We ran DFT-PBEsol on Li2FeP2S6 in P312 (+0.5% biaxial strain in the (0001) plane) and found that its lattice constant a is 5.973 Å, its lattice constant c is 6.462 Å, its density is 2.695 g/cm³, its mean distance to the nearest neighbour is 2.191 Å, its shortest distance from Li to its first shell of neighbours is 2.599 Å and its longest distance from Li to its first shell of neighbours is 2.654 Å.

When InGa2AlSb4 in R3m is calculated with DFT-PBEsol, the lattice constant a is 4.407 Å, the lattice constant c is 43.19 Å, the density is 5.269 g/cm³ and the mean distance to the nearest neighbour is 2.672 Å.